First-principles data

With WC, we obtain for FeB-type LaSi (Pnma) a density of states within about 0.2 eV of the Fermi level of 0.908 states/eV per atom.

With r2SCAN+SOC, we obtain for the Ge2SiC (100) surface (No. 31) (film 7.7 angstroms in thickness) a density of states within about 0.2 eV of the Fermi level of 0.237 states/eV per atom.